isolated neutral Re–Tl diatomic system, lowest electronic state found, relative to the separated-atom limit by scalar-relativistic Hartree-Fock (remark: not checked against measurements; lacks spin-orbit coupling, which matters here) → interaction energy at a separation of 2 Å 6.984 eV, interaction energy at a separation of 2.2 Å 3.368 eV, interaction energy at a separation of 2.4 Å 1.512 eV, interaction energy at a separation of 2.6 Å 0.538 eV